When an I-for-Se substitution (ISe) in BeSe (P4/nmm, No. 129) (1 out of 16) is calculated with r2SCAN+D4 (remark: doubtful: it includes the strain energy of another functional's geometry), the energy of substitution is 3.1 eV. When Cd5S3Se2 (Immm) is calculated with LDA (remark: doubtful: it includes the strain energy of another functional's geometry), the formation energy per atom is -0.5 eV/atom. We ran optB88-vdW on a Zr-for-Sr substitution (ZrSr) in Sr$_4$YSe$_5$ (I4/m, No. 87) (1 out of 16) (remark: doubtful: it includes the strain energy of another functional's geometry) and found that its energy of substitution is 2.6 eV. When a Si-for-Ge substitution (SiGe) in L12 Ni$_3$Ge (1 out of 8) is calculated with SOGGA, the average DOS within approximately ±0.4 eV of the Fermi level is 0.676 states/eV per atom.